Computed values

r2SCAN+rVV10 run on BeO(11−20) covered by Al3Sc(111) (remark: this method failed a lab check: a work of adhesion's change between two substrates) finished: work of interfacial separation per unit area = 0.440 J/m^2, work of adhesion (capped at twice the metal surface energy) = 0.441 J/m^2, contact angle = 135 deg